First-principles data

With r2SCAN on HSE06 geometries, we obtain for the point defect Cd_{Sn} in tetragonal rutile tin(IV) oxide (charge +1, spin 3/2, about C1 symmetry, nucleus: Sn with 6 O at 2.06 to 2.07 Å, 3.92 Å from the atom with the most spin, mean of 2 alike) (remark: the isotropic part lacks core polarization) an a_iso(¹¹⁹Sn) of 47.4 MHz and an anisotropic part (A∥ − a)/2 of the ¹¹⁹Sn hyperfine interaction of -0.90 MHz.